First-principles data

compound, method, remark, "log10 of an upper bound on the rate constant in s⁻¹ at 300 °C, in 100 Pa of N2"
gas-phase reaction NiCp(NO) → Ni(NO) + Cp, a collision-limit estimate on ωB97M(2)//PBE0-D3(BJ) with Lindemann falloff, not checked against measurements; far from the other functionals, -23.7
gas-phase reaction RuOF2 → RuF2 + O, a collision-limit estimate on CCSD(T)//PBE0-D3(BJ) with Lindemann falloff, not checked against measurements; a ground state's spin is unsure; spin-orbit coupling is treated only roughly; the products need a change of spin, -24.0